{"formula": "reaction Ni(CH2CHCH2)(Cp)* → Ni(CH2CHCH2)* + (Cp)* on Al-terminated NiAl(100)", "xc": "RPBE//rev-vdW-DF2", "activation barrier from the adsorbed reactant [eV]": 0.02, "energy of the transition state relative to the gas-phase reactant [eV]": -1.89}
{"formula": "reaction Ir(Me-amd)(CO)2* → Ir(Me-amd)(CO)* + CO* on Ir(111) precovered with 1.9 Me-amd per nm²", "case": "1.61 nm² cell, Me-amd: N,N'-dimethylacetamidinate", "xc": "optB88-vdW//rev-vdW-DF2", "remark": "the same calculation in rev-vdW-DF2 missed its lab check on clean surfaces' barriers", "activation barrier from the adsorbed reactant [eV]": 0.14, "energy of the transition state relative to the gas-phase reactant [eV]": -2.97, "energy of the transition state less that on the clean surface, both relative to the gas [eV]": 0.24}